[PBEsol on r2SCAN+rVV10 geometries] ferroelectric Pca2_1 Hf0.5Zr0.5O2(001) film sandwiched between Ti-terminated TiN(111) electrodes under short-circuit conditions, 8 cation planes thick, ordered alloy, rock-salt TiN strained to fit the film, single domain, polarization counted from cubic fluorite, with Sn in place of all the outermost cations at its top interface, polarized away from the top interface (remark: not checked against measurements; an interface reacted; the film became distorted at an interface): out-of-plane electric field in the film (negative if it opposes the polarization) = -10.4 MV/cm